Simulation summary

[DFT-r2SCAN] Y6Se5S [C2/m]: ħω_p (intraband, unscreened) = 2.49 eV, lowest unscreened intraband plasma energy over electric-field directions = 2.19 eV, lowest volume plasmon energy E_p = 17.10 eV, plasmonic quality factor −ε_1/ε_2 at 633 nm = 1.3, opaque-surface solar absorptance α_sol = 39 %, visible light transmission (VLT) through a 10 nm film = 64 %
[DFT-r2SCAN] La2Au3Sb [Fmmm]: ħω_p (intraband, unscreened) = 2.47 eV, lowest volume plasmon energy E_p = 11.58 eV, opaque-surface solar absorptance α_sol = 51 %, visible light transmission (VLT) through a 10 nm film = 30 %, width of the energy range where the principal components of Re ε differ in sign = 0.00 eV, interband ε_2 averaged over 800–2500 nm = 25
[DFT-r2SCAN] IrZn [C2/m]: ħω_p (intraband, unscreened) = 4.78 eV, lowest unscreened intraband plasma energy over electric-field directions = 3.23 eV, lowest volume plasmon energy E_p = 14.51 eV, opaque-surface solar absorptance α_sol = 41 %, visible light transmission (VLT) through a 10 nm film = 16 %, width of the energy range where the principal components of Re ε differ in sign = 0.00 eV
[DFT-r2SCAN] ZrNbAl4 [F-43m]: ħω_p (intraband, unscreened) = 3.96 eV, lowest volume plasmon energy E_p = 17.10 eV, opaque-surface solar absorptance α_sol = 45 %, visible light transmission (VLT) through a 10 nm film = 20 %, interband ε_2 averaged over 800–2500 nm = 34
[DFT-r2SCAN] Sc2Rh3Sn [P-3m1]: ħω_p (intraband, unscreened) = 3.75 eV, lowest unscreened intraband plasma energy over electric-field directions = 3.58 eV, lowest volume plasmon energy E_p = 13.49 eV, opaque-surface solar absorptance α_sol = 49 %, visible light transmission (VLT) through a 10 nm film = 35 %, width of the energy range where the principal components of Re ε differ in sign = 0.00 eV
[DFT-r2SCAN] Sc5Pd6Zn [Immm]: ħω_p (intraband, unscreened) = 4.78 eV, lowest unscreened intraband plasma energy over electric-field directions = 4.40 eV, lowest volume plasmon energy E_p = 11.05 eV, plasmonic quality factor −ε_1/ε_2 at 633 nm = 0.78, opaque-surface solar absorptance α_sol = 36 %, visible light transmission (VLT) through a 10 nm film = 54 %
[DFT-r2SCAN] SrMn3Ge2 [P63/mmc]: ħω_p (intraband, unscreened) = 3.13 eV, lowest unscreened intraband plasma energy over electric-field directions = 3.05 eV, lowest volume plasmon energy E_p = 14.01 eV, opaque-surface solar absorptance α_sol = 56 %, visible light transmission (VLT) through a 10 nm film = 34 %, width of the energy range where the principal components of Re ε differ in sign = 0.00 eV
[DFT-r2SCAN] BaPt3Ge3 [Pm-3n]: ħω_p (intraband, unscreened) = 3.20 eV, lowest volume plasmon energy E_p = 11.86 eV, plasmonic quality factor −ε_1/ε_2 at 633 nm = 0.72, opaque-surface solar absorptance α_sol = 33 %, visible light transmission (VLT) through a 10 nm film = 35 %, interband ε_2 averaged over 800–2500 nm = 45
[DFT-r2SCAN] Nb3PdAg [I4mm]: ħω_p (intraband, unscreened) = 4.26 eV, lowest unscreened intraband plasma energy over electric-field directions = 3.41 eV, lowest volume plasmon energy E_p = 11.60 eV, opaque-surface solar absorptance α_sol = 38 %, visible light transmission (VLT) through a 10 nm film = 15 %, width of the energy range where the principal components of Re ε differ in sign = 0.00 eV
[DFT-r2SCAN] Ta2PdPt [Cmmm]: ħω_p (intraband, unscreened) = 6.30 eV, lowest unscreened intraband plasma energy over electric-field directions = 6.17 eV, lowest volume plasmon energy E_p = 14.23 eV, plasmonic quality factor −ε_1/ε_2 at 633 nm = 0.35, opaque-surface solar absorptance α_sol = 36 %, visible light transmission (VLT) through a 10 nm film = 20 %
[DFT-r2SCAN] Ca3NiGa3 [C2/m]: ħω_p (intraband, unscreened) = 3.45 eV, lowest unscreened intraband plasma energy over electric-field directions = 1.89 eV, lowest volume plasmon energy E_p = 12.52 eV, plasmonic quality factor −ε_1/ε_2 at 633 nm = 0.46, opaque-surface solar absorptance α_sol = 38 %, visible light transmission (VLT) through a 10 nm film = 33 %
[DFT-r2SCAN] Sc2RuB6 [Pbam]: ħω_p (intraband, unscreened) = 1.91 eV, lowest unscreened intraband plasma energy over electric-field directions = 1.34 eV, lowest volume plasmon energy E_p = 21.86 eV, opaque-surface solar absorptance α_sol = 52 %, visible light transmission (VLT) through a 10 nm film = 24 %, width of the energy range where the principal components of Re ε differ in sign = 0.00 eV
[DFT-r2SCAN] Ba2NiIrIn4 [Amm2]: ħω_p (intraband, unscreened) = 3.48 eV, lowest unscreened intraband plasma energy over electric-field directions = 3.08 eV, lowest volume plasmon energy E_p = 10.72 eV, plasmonic quality factor −ε_1/ε_2 at 633 nm = 0.32, opaque-surface solar absorptance α_sol = 43 %, visible light transmission (VLT) through a 10 nm film = 38 %
[DFT-r2SCAN] Mg2Pd5As [Pbam]: ħω_p (intraband, unscreened) = 3.51 eV, lowest unscreened intraband plasma energy over electric-field directions = 3.03 eV, plasmonic quality factor −ε_1/ε_2 at 633 nm = 0.26, opaque-surface solar absorptance α_sol = 38 %, visible light transmission (VLT) through a 10 nm film = 22 %, width of the energy range where the principal components of Re ε differ in sign = 0.00 eV
[DFT-r2SCAN] LaRh2Ge2 [I4/mmm]: ħω_p (intraband, unscreened) = 4.02 eV, lowest unscreened intraband plasma energy over electric-field directions = 3.21 eV, lowest volume plasmon energy E_p = 14.01 eV, opaque-surface solar absorptance α_sol = 47 %, visible light transmission (VLT) through a 10 nm film = 31 %, width of the energy range where the principal components of Re ε differ in sign = 0.00 eV
[DFT-r2SCAN] La6IrGa2 [Amm2]: ħω_p (intraband, unscreened) = 2.13 eV, lowest unscreened intraband plasma energy over electric-field directions = 1.87 eV, lowest volume plasmon energy E_p = 11.56 eV, plasmonic quality factor −ε_1/ε_2 at 633 nm = 0.27, opaque-surface solar absorptance α_sol = 38 %, visible light transmission (VLT) through a 10 nm film = 24 %
[DFT-r2SCAN] Hf6O [R-3]: ħω_p (intraband, unscreened) = 2.19 eV, lowest unscreened intraband plasma energy over electric-field directions = 2.04 eV, lowest volume plasmon energy E_p = 16.16 eV, opaque-surface solar absorptance α_sol = 45 %, visible light transmission (VLT) through a 10 nm film = 21 %, width of the energy range where the principal components of Re ε differ in sign = 0.00 eV
[r2SCAN+rVV10] Sr4BiAs2 [I-42d]: ħω_p (intraband, unscreened) = 1.66 eV, lowest volume plasmon energy E_p = 12.51 eV, opaque-surface solar absorptance α_sol = 71 %, visible light transmission (VLT) through a 10 nm film = 75 %, width of the energy range where the principal components of Re ε differ in sign = 0.00 eV, interband ε_2 averaged over 800–2500 nm = 7.4
[DFT-r2SCAN] LaGa2Al2 [I4/mmm]: ħω_p (intraband, unscreened) = 5.24 eV, lowest unscreened intraband plasma energy over electric-field directions = 4.79 eV, lowest volume plasmon energy E_p = 13.70 eV, plasmonic quality factor −ε_1/ε_2 at 633 nm = 0.20, opaque-surface solar absorptance α_sol = 37 %, visible light transmission (VLT) through a 10 nm film = 19 %
[DFT-r2SCAN] Sr3W2N6 [I4/mmm]: ħω_p (intraband, unscreened) = 2.13 eV, lowest unscreened intraband plasma energy over electric-field directions = 0.07 eV, lowest volume plasmon energy E_p = 0.77 eV, interband transition threshold = 1.04 eV, transparency bandwidth above the plasmon resonance = 0.28 eV, opaque-surface solar absorptance α_sol = 71 %
[DFT-r2SCAN] CaAu2ZnAl2 [P-3m1]: ħω_p (intraband, unscreened) = 6.18 eV, lowest unscreened intraband plasma energy over electric-field directions = 2.95 eV, lowest volume plasmon energy E_p = 12.96 eV, plasmonic quality factor −ε_1/ε_2 at 633 nm = 0.08, opaque-surface solar absorptance α_sol = 33 %, visible light transmission (VLT) through a 10 nm film = 20 %
[DFT-r2SCAN] Ca3Zn2Si2 [C2/m]: ħω_p (intraband, unscreened) = 3.27 eV, lowest unscreened intraband plasma energy over electric-field directions = 1.98 eV, lowest volume plasmon energy E_p = 12.73 eV, opaque-surface solar absorptance α_sol = 52 %, visible light transmission (VLT) through a 10 nm film = 27 %, width of the energy range where the principal components of Re ε differ in sign = 0.00 eV
[DFT-r2SCAN] MoMnIrSi [F-43m]: ħω_p (intraband, unscreened) = 2.86 eV, lowest volume plasmon energy E_p = 20.22 eV, opaque-surface solar absorptance α_sol = 47 %, visible light transmission (VLT) through a 10 nm film = 12 %, interband ε_2 averaged over 800–2500 nm = 14
[DFT-r2SCAN] Mg3Pt4In4 [Immm]: ħω_p (intraband, unscreened) = 5.10 eV, lowest unscreened intraband plasma energy over electric-field directions = 4.52 eV, lowest volume plasmon energy E_p = 11.27 eV, plasmonic quality factor −ε_1/ε_2 at 633 nm = 0.89, opaque-surface solar absorptance α_sol = 28 %, visible light transmission (VLT) through a 10 nm film = 27 %
[r2SCAN+U] Ba4Ta3VO12 [Im-3m]: ħω_p (intraband, unscreened) = 2.11 eV, lowest volume plasmon energy E_p = 0.83 eV, transparency bandwidth above the plasmon resonance = 0.57 eV, plasmonic quality factor −ε_1/ε_2 at 633 nm = 1.4, opaque-surface solar absorptance α_sol = 73 %, visible light transmission (VLT) through a 10 nm film = 87 %
[DFT-r2SCAN] Ti3AuC [Pm-3m]: ħω_p (intraband, unscreened) = 2.86 eV, lowest volume plasmon energy E_p = 11.01 eV, opaque-surface solar absorptance α_sol = 49 %, visible light transmission (VLT) through a 10 nm film = 18 %, interband ε_2 averaged over 800–2500 nm = 18
[r2SCAN+U] NiRhO4 [I41md]: ħω_p (intraband, unscreened) = 1.76 eV, lowest unscreened intraband plasma energy over electric-field directions = 1.47 eV, lowest volume plasmon energy E_p = 8.85 eV, plasmonic quality factor −ε_1/ε_2 at 633 nm = 0.09, opaque-surface solar absorptance α_sol = 52 %, visible light transmission (VLT) through a 10 nm film = 51 %
[DFT-r2SCAN] Cr2Mn3Ga [P4/mmm]: ħω_p (intraband, unscreened) = 4.12 eV, lowest unscreened intraband plasma energy over electric-field directions = 2.62 eV, lowest volume plasmon energy E_p = 15.16 eV, opaque-surface solar absorptance α_sol = 46 %, visible light transmission (VLT) through a 10 nm film = 32 %, width of the energy range where the principal components of Re ε differ in sign = 0.00 eV
[DFT-r2SCAN] Mg5PdPt6 [Immm]: ħω_p (intraband, unscreened) = 5.19 eV, lowest unscreened intraband plasma energy over electric-field directions = 4.77 eV, lowest volume plasmon energy E_p = 16.35 eV, plasmonic quality factor −ε_1/ε_2 at 633 nm = 0.37, opaque-surface solar absorptance α_sol = 33 %, visible light transmission (VLT) through a 10 nm film = 26 %
[DFT-r2SCAN] AgZn2Al [Pmmm]: ħω_p (intraband, unscreened) = 7.69 eV, lowest unscreened intraband plasma energy over electric-field directions = 6.68 eV, lowest volume plasmon energy E_p = 12.16 eV, plasmonic quality factor −ε_1/ε_2 at 633 nm = 1.1, opaque-surface solar absorptance α_sol = 20 %, visible light transmission (VLT) through a 10 nm film = 16 %
[DFT-r2SCAN] Ca2Pd4Si3 [Cmce]: ħω_p (intraband, unscreened) = 4.01 eV, lowest unscreened intraband plasma energy over electric-field directions = 3.85 eV, lowest volume plasmon energy E_p = 14.17 eV, plasmonic quality factor −ε_1/ε_2 at 633 nm = 0.42, opaque-surface solar absorptance α_sol = 39 %, visible light transmission (VLT) through a 10 nm film = 34 %
[DFT-r2SCAN] Sr12Ag6Al [Im-3]: ħω_p (intraband, unscreened) = 1.74 eV, lowest volume plasmon energy E_p = 4.60 eV, transparency bandwidth above the plasmon resonance = 0.00 eV, plasmonic quality factor −ε_1/ε_2 at 633 nm = 0.57, opaque-surface solar absorptance α_sol = 38 %, visible light transmission (VLT) through a 10 nm film = 43 %